DFT results

Crystal  Space group  System  Functional  Remark  Result  measured
Cd1 Se5 Sn4  -  (001) film, film thickness ~15 Å, {100}-oriented with respect to the parent cubic axes, Te in place of the outermost Se  PBEsol  -  DOS within ~0.2 eV of E_F 0.301 states/eV per atom  -
ZnN2H4Te  P21  neutral H vacancy (site 4 of 4), 32-atom cell  PBEsol  doubtful  theoretical largest energy gap near the Fermi level 1.584 eV  -
NaNb3O8  Pmmn  Zr substituting for Nb (4-fold site), 1 in 12  MACE-MPA-0+D3(BJ) (machine-learned potential)  -  substitution energy E_sub -0.9 eV  -
Ir4NiCuGa2  P4/mmm  Pt substituting for Ni, 1 in 4  PBEsol+DMFT  -  max. long-lived d moment (PM state) 0.388 μ_B; largest instantaneous d-shell moment m_inst 1.075 μ_B  -
ordered W0.5Mo0.5Ge2  -  (110) film, ~9 Å thick, outermost Mo replaced by Ti  HSE12  -  theoretical band gap 0.0 eV  -
Ca1 Mg2 Rh1  Cmcm, orthorhombic  neutral missing magnesium atom, 32 atoms/cell  HSE06  -  DOS within ~0.4 eV of E_F 0.393 states/eV per atom  -
K4MgCdSn2  P-6m2  Rb substituting for K (next to 4 K, 3 Mg and 4 Sn), 1 in 16  PBEsol  -  substitution energy E_sub 0.1 eV  -
PtPbAsO6  P312  neutral H interstitial, 27-atom cell  r²SCAN  -  DOS within ~0.4 eV of E_F 0.258 states/eV per atom  -
Pd8 Pt1 Sr3  C2/m, monoclinic  silver incorporated on the palladium sublattice (7-fold site), on 1 of 24 sublattice sites  HSE06  -  substitution energy E_sub 0.2 eV  -
(110) La1 N2 O1 Ta1 surface  Pmc21, orthorhombic  9.9 Å thin film  vdW-DF3-opt2  -  electron affinity 3.9 eV  -
Al3 As5 Ga1 In1  Cm, monoclinic  -  HSE06  -  a 13.50 Å; lattice constant b 4.075 Å; length of lattice vector c 9.988 Å; mass density 4.442 g/cm³; average nearest-neighbor distance 2.473 Å; lattice angle β of the conventional cell 119.5 degrees  -
ZrTa2Al4  I4/mmm  neutral Zr-on-Al antisite, 28-atom cell  HSE06  -  DOS within ~0.4 eV of E_F 0.387 states/eV per atom  -
MnCo2Sn  Fm-3m  -  HSE06  -  DOS within ~0.4 eV of E_F 0.521 states/eV per atom; spin polarisation in the vicinity of the Fermi level -57.77 %; largest local spin magnetic moment μ_spin 4.116 μ_B  ordered moment = 3.6 μB (L2_1, for Mn)
In3 Ni1 Sc4  P4/mmm, tetragonal  -  r²SCAN  -  a 3.206 Å; length of lattice vector c 16.08 Å  -
Au2 Ba1 S4 Sn1  I222, orthorhombic  -  MS0  -  m_h* (harmonic average over directions) 0.683 m_e  -
(010) Cu2 Ge1 Hg1 S3 Te1 surface  Cm, monoclinic  11.9 Å thin film  PBEsol  -  surface energy 0.4 J/m^2  -
As16 Cd7 Mn1  C2, monoclinic  large pair separation  LDA  -  total magnetization of the cell 9.922 μ_B; largest local spin magnetic moment μ_spin 4.650 μ_B  -
(0001) Ag1 Pd2 Sc4 surface  R-3m, rhombohedral  22.2 Å thin film  HSE06  doubtful: it includes the strain energy of another functional's geometry  surface energy 1.1 J/m^2  -
(10-10) La1 Mg1 Ru1 surface  P-62m, hexagonal  12.5 Å thin film  MACE-MPA-0 (machine-learned potential)  -  surface energy 0.9 J/m^2  -
Cu5 Pd1 Y6  Cmmm, orthorhombic  -  PBEsol  -  E_form -0.3 eV/atom  -
Ba2FeTaO6  Fm-3m  neutral Fe-on-Ta antisite, 40-atom cell  AM05  not the ground state; doubtful: the moment doesn't fit the electron count, so bands are partly filled on this k-mesh  theoretical HOMO-LUMO gap 0.000 eV  -
(110) Al3 La1 Sc2 surface  P4/mmm, tetragonal  12.2 Å thin film  HSE06  -  DOS within ~0.2 eV of E_F 0.345 states/eV per atom  -
Ga7AlP2As6  R3m  Ge substituting for Ga (site 6 of 7), 1 in 21  PBEsol  doubtful: it relaxed to a cell whose proportions differ from the given one's by over 8%  total magnetization of the cell 0.226 μ_B; largest local spin magnetic moment μ_spin 0.032 μ_B  -
(010) Ba2 O5 Y2 surface  C2/m, monoclinic  6.4 Å thin film  HSE12  -  valence band maximum below the vacuum level 4.4 eV  -
(11-20) ordered Zr0.5Ti0.5C surface  R-3m, rhombohedral  8.0 Å thin film  LDA  doubtful: it includes the strain energy of another functional's geometry  surface energy 3.7 J/m^2  -
Ag2 Ca3 Pd7  C2/m, monoclinic  neutral missing palladium atom (6-fold site), 36-atom supercell, referenced to the pure elements  HSE06  doubtful: it includes the strain energy of another functional's geometry  E_f 1.6 eV  -
Bi4 U3 Y1  Pm-3m, cubic  -  HSE06  -  DOS within ~0.4 eV of E_F 0.234 states/eV per atom; spin polarisation in the vicinity of the Fermi level 70.92 %; largest local spin magnetic moment μ_spin 2.812 μ_B; excess enthalpy over a mechanical mixture of Fm-3m UBi and Fm-3m YBi 12.66 meV/atom  -
As2 Mn1 Ni1 Sr1  I-4m2, tetragonal  -  SevenNet-l3i5 (machine-learned potential)  without LO-TO splitting  highest Γ-point phonon frequency 205 cm^-1  -
MnFeNiGa  F-43m  -  PET-OMat-S (machine-learned potential)  -  VRH shear modulus G 80.95 GPa; aggregate Young's modulus Y (VRH) 210.6 GPa; elastic constant C11 229.1 GPa; elastic constant C12 150.0 GPa; elastic constant C44 130.2 GPa; Poisson's ratio (Voigt–Reuss–Hill average) 0.301  -
Cu1 Pd2 V1  P4/mmm, tetragonal  -  r²SCAN  doubtful  Fermi velocity averaged over the Fermi surface 3.426 10⁵ m/s  -
(110) ordered Cd0.75Hg0.25S surface  Pmn21, orthorhombic  10.8 Å thin film  HSE06  -  theoretical band gap 2.3 eV  -
wurtzite CdO  P63mc  (11-20) surface, 3.6 Å film  SevenNet-l3i5 (machine-learned potential)  -  surface energy 0.6 J/m^2  CdO (Fm-3m): mean surface energy = 0.5 J/m² (rough surface enthalpy from heat of dissolution of powder, heat of solution calorimetry)